| compound | space group | theory | result |
|---|---|---|---|
| Mg3Co2P2 (magnesium cobalt phosphide) | Cmcm | r2SCAN meta-GGA | nearest neighbours (Co–P) 2.19 Å; nearest neighbours (Mg–P) 2.62 Å |
| RbTlGeOSe2 | C2/m | r2SCAN+rVV10 | nearest neighbours (Ge–O) 1.84 Å; nearest neighbours (Ge–Se) 2.29 Å; nearest neighbours (Tl–Se) 2.96 Å; nearest neighbours (Rb–O) 3.05 Å |
| Sc5Si2Sb2 | Cmce | r2SCAN meta-GGA | nearest neighbours (Si–Si) 2.70 Å; nearest neighbours (Sc–Si) 2.77 Å; nearest neighbours (Sc–Sb) 2.94 Å |
| YSb4Te7 | P-3m1 | r2SCAN+rVV10 | nearest neighbours (Sb–Te) 2.95 Å; nearest neighbours (Y–Te) 3.08 Å |
| Li2ScO2F | Pmmn | r2SCAN meta-GGA | nearest neighbours (Li–F) 1.99 Å; nearest neighbours (Sc–O) 2.04 Å |
| AsP3 | Cm | r2SCAN+rVV10 | nearest neighbours (P–P) 2.23 Å; nearest neighbours (As–P) 2.33 Å |
| Mn6O11F | Cm | r2SCAN+U | nearest neighbours (Mn–O) 1.81 Å; nearest neighbours (Mn–F) 1.94 Å |
| TiCr2Pt9 | P4/mmm | r2SCAN meta-GGA | nearest neighbours (Cr–Pt) 2.72 Å; nearest neighbours (Pt–Pt) 2.74 Å; nearest neighbours (Ti–Pt) 2.74 Å |
| Mg4IrPt2 intermetallic | R-3m | r2SCAN meta-GGA | nearest neighbours (Mg–Pt) 2.65 Å; nearest neighbours (Mg–Ir) 2.68 Å |
| BiZnO2F | P4mm | r2SCAN meta-GGA | nearest neighbours (Zn–F) 1.94 Å; nearest neighbours (Zn–O) 2.04 Å; nearest neighbours (Bi–O) 2.23 Å |
| BeSeO3·H2O | P212121 | r2SCAN meta-GGA | nearest neighbours (H–O) 0.98 Å; nearest neighbours (Be–O) 1.62 Å; nearest neighbours (Se–O) 1.70 Å |
| Mg8IrIn2 | Immm | r2SCAN meta-GGA | nearest neighbours (Mg–Ir) 2.62 Å; nearest neighbours (Mg–In) 2.96 Å; nearest neighbours (Mg–Mg) 2.96 Å |
| Ti8CO3 | C2/m | r2SCAN meta-GGA | nearest neighbours (Ti–C) 2.10 Å; nearest neighbours (Ti–O) 2.12 Å |
| BiPdSe | P3m1 | r2SCAN meta-GGA | nearest neighbours (Pd–Se) 2.60 Å; nearest neighbours (Bi–Pd) 2.74 Å |
| K4CdNp3O12 | Im-3m | r2SCAN+U | nearest neighbours (Np–O) 1.94 Å; nearest neighbours (Cd–O) 2.32 Å; nearest neighbours (K–O) 3.01 Å |
| Pu3NH5 | C2/c | r2SCAN meta-GGA | nearest neighbours (N–Pu) 2.22 Å; nearest neighbours (H–Pu) 2.31 Å |
| AgMgF4 (silver magnesium fluoride) | P21/c | r2SCAN meta-GGA | nearest neighbours (Mg–F) 1.96 Å; nearest neighbours (Ag–F) 2.03 Å |
| AcPaMoO6 (actinium protactinium molybdenum oxide) | Pc | r2SCAN meta-GGA | nearest neighbours (Mo–O) 1.97 Å; nearest neighbours (Pa–O) 2.16 Å; nearest neighbours (Ac–O) 2.41 Å |
| Fr3KTe2O8 | P-3m1 | r2SCAN meta-GGA | nearest neighbours (Te–O) 1.81 Å; nearest neighbours (K–O) 2.74 Å; nearest neighbours (Fr–O) 2.92 Å |
| K4ZnSi2O7 | P-1 | r2SCAN meta-GGA | nearest neighbours (Si–O) 1.60 Å; nearest neighbours (Zn–O) 1.99 Å; nearest neighbours (K–O) 2.66 Å |
| (N2H6)2(N2H5)2(P6O18) | P-1 | r2SCAN+rVV10 | nearest neighbours (N–H) 1.02 Å; nearest neighbours (P–O) 1.48 Å |
| YbS2 (ytterbium sulfide) | P-1 | r2SCAN meta-GGA | nearest neighbours (S–S) 2.22 Å; nearest neighbours (Yb–S) 2.75 Å |
| cubic Rb2TeBr6 | - | r2SCAN+rVV10 | nearest neighbours (Te–Br) 2.71 Å; nearest neighbours (Rb–Br) 3.78 Å |
| Y2Ni4PtGe3 | P-4m2 | r2SCAN meta-GGA | nearest neighbours (Ni–Ge) 2.29 Å; nearest neighbours (Ni–Pt) 2.46 Å; nearest neighbours (Y–Ni) 3.02 Å |